Formula; Space group; Theory; Result
AlEr2La; P4/mmm; PBEsol; "mean Fermi velocity ⟨v_F⟩ 0.850 10⁵ m/s; spin polarisation of the electronic states near the Fermi level -73.42 %; maximum local spin moment 2.503 μ_B"
CdNY3; Pm-3m; r²SCAN; atomic volume 22.4 Å^3/atom